compound  symmetry  system  functional  result  measured
Sr6AsP2At3  C2/m  -2% uniaxial strain along [100]  PET-MAD-S 1.6 (machine-learned potential)  average volume per atom 36.9 Å^3/atom  -
NbCoNi  Cmcm  -  HISS  Debye temperature from elastic constants 465.3 K  -
RuTi2O6  P312  +1.5% biaxial strain in the (0001) plane, other dimensions held  mBEEF  total magnetic moment per atom 0.22 μB/atom  -
UPd2Si2  I4/mmm  -  DFT (LDA)  average DOS within approximately ±0.4 eV of the Fermi level 1.526 states/eV per atom; max. atomic spin moment ms 1.756 μ_B  ordered moment = 2 μB (ThCr2Si2 type, for U)